Formula, Space group, Case, Functional, Remark, Result
reaction Mo((CH3)3CN)2(N(CH3)2)2* → Mo(CH3C(CH2)(CH3)N)((CH3)3CN)(N(CH3)2)2* + H* on Mo(321) precovered with 3.0 N(CH3)2 per nm², -, surface cell area 1.67 nm², RPBE//rev-vdW-DF2, it binds differently on the clean surface, "energy of the transition state less that on the clean surface, both relative to the gas 6.53 eV"
wurtzite AlN, P63mc, "Be on Al's site, charge 0, spin 1/2, about C3v symmetry, nucleus: Al with 4 N at 1.89 to 1.90 Å, 2.83 Å from the atom with the most spin", DD-PBE0 on HSE06 geometries, -, quadrupole coupling eQVzz/h of ²⁷Al 1.52 MHz; net spin on the atom (in its Voronoi cell) -0.003 electrons
GaAs (gallium arsenide), F4̄3m, "ordered alloy with bismuth at a site fraction x = 1/8 on the arsenic sublattice, electrically neutral F4̄3m cell of Ga₈As₇Bi, tensile test along [111], fully relaxed apart from the imposed strain", DFT-r2SCAN, -, true tensile stress (at 15% tensile strain) 11.4 GPa; true tensile stress (at 16.2% tensile strain) 11.3 GPa; true tensile stress (at 17.5% tensile strain) 10.3 GPa
CoAl (cobalt aluminide), Pm3̄m, "one He atom captured by the Al monovacancy, 8 Co and 6 Al around the helium atom", DFT-r2SCAN, "run without spin, though r2SCAN would give the crystal moments", vibrational energy ħω of He in the fixed host (lowest of three modes) 63 meV; vibrational energy ħω of He in the fixed host (middle of three modes) 63 meV; vibrational energy ħω of He in the fixed host (highest of three modes) 63 meV